First-principles data

Formula & Space group & Case & Functional & Remark & Result \\
\hline
hydroxylated m-HfO2(-111) with 2.3 terminal and 2.3 bridging OH groups per nm² & - & reaction O-H* + Si(OEt)4 → O-Si(OEt)3* + EtOH (first ligand exchange), 1.31 nm² slab cell & RPBE//r2SCAN+rVV10 & r2SCAN+rVV10 missed its lab check on barriers; the path ends above the lowest product, and the step's own rise may be far lower & overall activation energy, largest rise from any state to a later one, with desorption included 1.23 eV \\
alpha-quartz SiO2 & P3221 & Ge_Si-O_i, lowest-energy configuration for each charge state & HSE06 & the supercell may bias an open shell's anisotropy; it may have changed its form; not checked against measurements & change in defect formation energy at +2% biaxial strain in the (001) plane for charge state -1, with the Fermi level at the VBM -319 meV \\